Calculated properties

formula & symmetry & system & expt. & functional & enthalpy of formation [eV/atom] \\
\hline
NaCl-type InAs & - & - & InAs (F-43m): formation enthalpy = -58.6 kJ/mol (298 K) & GGA-PBEsol & -0.06 \\
PdPtZn2O4 & R-3m & 1 + 1 superlattice & - & r²SCAN & -0.93 \\